DFT results

* ZrMo5 in Cmmm: r²SCAN K0 230 GPa
* PtCu6Al7 in P2/m: HSE computed band gap 0.00 eV
* Na2TlBr3 in Immm: LDA computed smallest direct gap 2.985 eV
* HfTa4Mo in Amm2: r²SCAN ρ_calc 15.21 g/cm³, average distance from each atom to its closest neighbor 2.792 Å, unit cell dimension a 4.716 Å, cell parameter along the b axis 3.292 Å, lattice parameter c 14.04 Å, average nearest-neighbor distance at the 8-coordinate Hf site 2.893 Å
* ordered AlP0.5As0.5 in R-3m: GGA-PBEsol (remark: without LO-TO splitting) top zone-centre optical mode 416 cm⁻¹
* Y3CuSe6 in P-1, +3% uniaxial strain along [001]: MGGAC density of electronic states g(E) within roughly 0.2 eV on either side of the Fermi level 0.167 states/eV per atom
* Al5P4Sb in R3m, +0.75% uniaxial strain along [0001]: GGA-PBEsol density of electronic states g(E) within roughly 0.2 eV on either side of the Fermi level 0.065 states/eV per atom, strain energy per atom 0.474 meV/atom, applied uniaxial stress (σ > 0 for tension) 0.974 GPa
* ordered Hf0.5Zr0.5Se3 in Pm: r2SCAN+D3(BJ) lowest photon energy hν with α ≥ 10 μm⁻¹ 1.736 eV, reflectance at 589 nm 32.47 %, RI at 589 nm 3.513, extinction coefficient κ (λ = 589 nm) 0.664, RI at 193 nm 1.848, extinction coefficient κ (λ = 193 nm) 2.082